First-principles data

1. Ta4WRu (space group P4/mmm), (110) surface, 9.0 Å film: PBEsol E$_{vac}$ − E$_{F}$ 4.66 eV